Calculated properties

Compound, Case, Theory, Remark, Adsorption energy penalty vs. the clean surface (positive = weaker binding) [eV]
HCOOH adsorbed on Ru(0001) precovered with 1.3 PhEt per nm², "1.59 nm² cell, PhEt: ethylbenzene", RPBE//rev-vdW-DF2, the same calculation in rev-vdW-DF2 missed its lab check on clean surfaces; the clean surface's cell may differ in width, 0.15
MoO2Br2(ads) on NH-precovered Mo(110) with a NH areal density of 10.7 × 10^14 cm⁻², 1.12 nm² of surface per periodic cell, rev-vdW-DF2, "this method missed its lab check on clean surfaces; the layer rearranges into a higher form than its reference, and a lower one may exist; it may split as it lands", 2.65
Rh(acac)(cod) adsorbed on Rh(111) precovered with 10.2 Si per nm², "1.57 nm² cell, acac: acetylacetonate, cod: 1,5-cyclooctadiene", optB88-vdW//rev-vdW-DF2, the same calculation in rev-vdW-DF2 missed its lab check on clean surfaces; a bond is so stretched that an adsorbate may be little more than its pieces; an adsorbed state may be short-lived; it binds differently on the clean surface, -1.06